First-principles data

Q: What does r2SCAN on HSE06 geometries give for interstitial Zr in diamond cubic Si (Fd-3m) (charge +1, spin 3/2, about Td symmetry, nucleus: Si with 4 Si at 2.32 to 2.35 Å, 4.84 Å from the atom with the most spin, mean of 4 alike) (remark: the isotropic part lacks core polarization)?
A: The isotropic ²⁹Si hyperfine coupling a is -8.82 MHz and the axial ²⁹Si hyperfine coupling b (A∥ = a + 2b) is -0.40 MHz.